DFT results

O site occupied by C in a stack of amorphous Al2O3 between two Mo(110) contacts with an extra 6.2 O per nm², N = 8.9×10¹³ cm⁻², 0.9 Å from the electrode's outermost plane at interface 1, site with 1 Al and 3 Mo bonds | DFT (PBEsol) (remark: one site in one model; the defect moves or rebonds away from this site; includes another atom's leaving its site; includes a wider rearrangement of the stack; not checked against measurements) | formation energy at the electrode's Fermi level (against graphite and O2 molecules): 3.17 eV
Cu2O(100) model of the Cu native oxide, with 5.6 bridging OH sites per nm², reaction [C4H9S]* + Ru(tmm)(CO)3 → [C4H9S]Ru(tmm)(CO)2* + CO (Ru(tmm)(CO)3 = tricarbonyl(trimethylenemethane)ruthenium) at a full inhibitor layer of butanethiol (bound by BuSH + OH* → C4H9S* + H2O; 5.6 per nm²), less one molecule per cell,, supercell area 1.43 nm², p_gas = 10 Pa | transition-state theory on optB88-vdW//r²SCAN+rVV10 (remark: not checked against measurements; from a constrained structure, not a true saddle; the final products' energy is unknown; with estimated vibrations) | log10 of the net rate per site in s⁻¹, ignoring competing reactions (150 °C): -45.8 | log10 of the net rate per site in s⁻¹, ignoring competing reactions (250 °C): -37.3 | log10 of the net rate per site in s⁻¹, ignoring competing reactions (350 °C): -31.5
a regular In-O bond near the interface of amorphous Al2O3 on amorphous InGaZn4O7, 2.0 Å into the amorphous InGaZn4O7 from interface 2, total charge 0, reaction: In-O + H2O → In-OH + H-O | HISS (remark: one path at one site in one model; not checked against measurements) | reaction energy (final less initial state): -0.15 eV
gas-phase reaction AlCl(NMe2)2 → AlCl(NMe2) + NMe2 | ωB97M-V//PBE0-D3(BJ) (remark: not checked against measurements) | bond dissociation enthalpy at 298 K: 388.5 kJ/mol | Gibbs energy of reaction at 298 K and 1 bar: 331 kJ/mol | Gibbs energy of reaction at 500 K and 1 bar: 291 kJ/mol | Gibbs energy of reaction at 700 K and 1 bar: 252 kJ/mol
Ta(OH)2⁻ + OH channel of dissociative attachment to Ta(OH)3 in the gas phase | r²SCAN-D4//ωB97X-D3(BJ) (remark: not checked against measurements) | thermochemical threshold energy at 0 K: 4.86 eV
reaction Mo(acac)2* + O* → Mo(acac)* + CH3C(O)2CHC(CH3)O* on Mo(110), acac: acetylacetonate | harmonic transition-state theory on RPBE//rev-vdW-DF2 (remark: the saddle has no imaginary mode on a rigid slab; the saddle is only one stage's, and another may be higher; DFT didn't follow the whole path) | log10 of the forward rate constant in s⁻¹ (200 °C, per site at unit coverages): -18.5 | log10 of the forward rate constant in s⁻¹ (300 °C, per site at unit coverages): -13.2 | log10 of the forward rate constant in s⁻¹ (400 °C, per site at unit coverages): -9.6 | log10 of the backward rate constant in s⁻¹ (300 °C, per site at unit coverages): -2.7
AlN (P63mc, hexagonal), ordered substitutional alloy with Sc occupying 1/6 of the Al sites, WZ structure, P31m Al5ScN6 cell, charge state q = 0, (10-10)[-12-10] shear loading, other σ_ij = 0 | r2SCAN meta-GGA | distance between the Al-N neighbours that the load stretches most (at 17.5% shear strain): 1.916 Å | distance between the Al-N neighbours that the load stretches most (at 21% shear strain): 1.926 Å | distance between the Al-N neighbours that the load stretches most (at 22.3% shear strain): 1.930 Å | distance between the Al-N neighbours that the load stretches most (at 24.5% shear strain): 1.935 Å | distance between the Al-N neighbours that the load stretches most (at 28% shear strain): 1.941 Å
α-cristobalite SiO2(101) surface with 4.9 single silanol groups per nm², O atom (in Cl3H2HfO3Zr; bonded to Zr and Hf) of the adsorbed product of the step Hf-O-H* + ZrCl4 → Hf-O-ZrCl3* + HCl (earlier: HfCl4 binds at O-H and loses Cl as HCl, then H2O replaces the grafted group's Cl with OH, releasing HCl (three times)), areal coverage of 0.61 per square nanometer | r²SCAN+rVV10 (remark: the product may have lower forms) | bond length O-Zr: 1.95 Å | bond length O-Hf: 1.97 Å | height above the adsorbate-free surface's top heavy atom: 1.7 Å
otherwise Cl-terminated Si(001)-(2×1) with rebonded SB steps, reaction CH3* + H* → CH4(g) (recombinative desorption) at two neighbouring rebonded atoms at a step's foot (Ge-CH3 and Ge-H), 4.73 nm² slab cell | r²SCAN+rVV10 | zero-point correction to the activation barrier: -0.11 eV
amorphous In-Ga-Zn oxide (In:Ga:Zn = 1:3:2), O atom (bonded to 1 In, 1 Ga and 2 Zn at 1.94 to 2.19 Å) (the higher in coupling of 2 such), defect-free, quenched sample 3 | LAK on r²SCAN geometries (remark: such values missed their lab check; a learned potential made the glass) | quadrupole coupling C_Q of ¹⁷O: 2.65 MHz
an O vacancy near the interface of amorphous SiO2 on amorphous InGaZnO4, 6.3 Å into the amorphous InGaZnO4 from interface 2, total charge +2, reaction: H in the O vacancy + H on a nearby anion → the vacancy + H2 | HISS + transition-state theory with a kT/h prefactor (remark: one path at one site in one model; the reactants have a lower arrangement; not checked against measurements) | log10 of the zero-point-corrected forward rate per second (at 125 °C): 4.8 | log10 of the zero-point-corrected forward rate per second (at 400 °C): 8.4
CH3CHCH2* → CH3CHCH* + H* on the Al-terminated RuAl(100) surface | RPBE//rev-vdW-DF2 (remark: not checked against measurements) | reaction energy (each species adsorbed separately): 0.24 eV
alpha-Al2O3 (R-3c, rhombohedral), C_Al-F_O pair, charge-state-specific ground-state geometry | HSE06 hybrid DFT (remark: not checked against measurements) | change in formation energy at a hydrostatic volume change of -1.5% (charge 0): 19 meV | change in formation energy at a hydrostatic volume change of +1.5% (charge 0): -31 meV | change in formation energy at -2% biaxial strain in the (001) plane (charge 0): -138 meV | change in formation energy at +2% biaxial strain in the (001) plane (charge 0): 52 meV | change in formation energy at -1% strain under uniaxial stress along [100] in the most favourable orientation (charge 0): -34 meV | change in formation energy at +1% strain under uniaxial stress along [100] in the most favourable orientation (charge 0): 4 meV
an SnS-type monolayer of SnS, at -2% strain along the armchair axis with the other axis held, relaxed from a polar start | PBEsol with spin-orbit coupling (remark: not checked against measurements; it has no polar well) | valence band maximum relative to the vacuum above (at 0.80 of the way from Γ to Y): -4.390 eV | conduction band minimum relative to the vacuum above (at 0.80 of the way from Γ to X): -3.221 eV
transition state 2 for aqueous-phase rupture of the In–Sb bond by H₂O in an InCl2(H2O)-SbH2 cluster representing InSb, 3 further explicit waters, in pure water, hydrolysis; at this point: In-Sb breaks | ωB97M-V/SMD//B3LYP-D4 | In-Sb Wiberg bond order (bond to the leaving group): 0.22 | intrinsic atomic orbital charge on the central In: 1.26 e | intrinsic atomic orbital charge on the leaving Sb: 0.41 e
Cl/Si(001)-(2×1), reaction SiH3(g) + Cl* → SiH3Cl(g) (abstraction by a radical) at a surface Si atom, 2.36 nm² slab cell | transition-state theory on HSE06-D3(BJ)//r²SCAN+rVV10 with a CCSD(T) cluster correction (remark: r2SCAN+rVV10 missed its lab check on barriers; a barrierless path may exist) | log10 of the rate of crossing the barrier in s⁻¹ (from the gas at 1 Torr, per free site, 400 °C): 2.0 | log10 of the rate of crossing the barrier in s⁻¹ (from the gas at 1 Torr, per free site, 600 °C): 2.5 | log10 of the rate of crossing the barrier in s⁻¹ (from the gas at 1 Torr, per free site, 800 °C): 2.8 | log10 of the rate of crossing the barrier in s⁻¹ (from the gas at 1 Torr, per free site, 1000 °C): 3.1
NaAg2 (Fd-3m, cubic), after r2SCAN structural relaxation | r²SCAN + SOC + Boltzmann transport with a constant mean free path (remark: the same calculation in r2SCAN missed its lab check) | ordinary weak-field Hall coefficient at 295 K (negative if electron-like): -1.71 ×10⁻¹⁰ m³/C
reactant complex of the gas-phase reaction Si(CH3)3(OCH3) + Si(O)(OSiH3)2 → Si(CH3)3(OSi(OCH3)(OSiH3)2), singlet; second reactant: a molecular model of a silanone, which is an Si=O; surface modeled: silica | PW6B95-D3(BJ)//ωB97X-D3(BJ) (remark: not checked against measurements) | enthalpy at 298 K relative to the separated reactants: -140.2 kJ/mol
polar orthorhombic (Pca21) HfO2 with Y on 12.5% of the cation sites and compensating vacancies on 3.12% of the O sites, stress-free, one quasi-random Hf28Y4O62 cell | r2SCAN meta-GGA | lattice constant a: 5.261 Å | lattice constant b: 5.069 Å | lattice constant c: 5.123 Å
wurtzite AlN with Li on 8.33% of the cation sites and Hf on 16.7% of the cation sites, stress-free, one quasi-random Al36Hf8Li4N48 cell | r²SCAN+rVV10 (remark: not checked against measurements) | lattice constant a: 3.208 Å | lattice constant c: 4.992 Å
gaseous SnMe2(OH)2, name: dihydroxodimethyltin | PBE0-D3(BJ)//ωB97X-D3(BJ) (remark: not checked against measurements) | vertical ionization energy: 9.86 eV | adiabatic ionization energy: 9.33 eV | adiabatic electron affinity: 0.05 eV | anion vertical detachment energy: 1.58 eV
SnO2 (tetragonal, P42/mnm) with 4.17% Sb occupancy of the Sn site (1.1×10²¹ cm⁻³), neutral dopants in a periodic supercell, undoped r2SCAN lattice parameters | r2SCAN meta-GGA (remark: not checked against measurements) | change from spin-orbit coupling in the Fermi level's depth in the band (undoped host with as many electrons in rigid bands): -0.001 eV
aqueous oxidation of the Si-H bond of Si(AsH2)(SiH3)(OH)-H (a cluster model of silicon with arsenic) by HO2⁻, 3 additional explicit water molecules, 1 M etchant, stepwise oxidation | ωB97M-V/C-PCM//B3LYP-D4 (remark: this method missed its lab check; probably too high, as this functional overestimates saddles with a long O-O bond) | Gibbs energy of the second transition state relative to the separated reactants (H-O forms, Si-H breaks and O-O breaks, 25 °C): 51.6 kJ/mol
bare Ru(0001), reaction Hf(NMe2)4 → C8H23HfN4* + H* (by C-H scission; Hf(NMe2)4 = tetrakis(dimethylamido)hafnium), 1.01 nm² cell | rev-vdW-DF2//r²SCAN+rVV10 (remark: r2SCAN+rVV10 missed its lab check on barriers; crowded by its periodic images) | activation barrier (from the adsorbed state): 0.40 eV | transition-state energy (relative to the separated reactants): -2.84 eV